Calculated properties

| compound | space group | method | bulk modulus [GPa] |
|---|---|---|---|
| Pb3Bi2Te6 | C2/m | r²SCAN+rVV10 | 32 |